Computed values

- tetragonal IrTi: DFT (r2SCAN) scattering efficiency of the strongest Raman line 0 ×10⁻⁹ per cm per sr, Raman scattering efficiency integrated over the whole spectrum 0 ×10⁻⁹ per cm per sr
- L12 GaFe3: DFT (r2SCAN) scattering efficiency of the strongest Raman line 0 ×10⁻⁹ per cm per sr, Raman scattering efficiency integrated over the whole spectrum 0 ×10⁻⁹ per cm per sr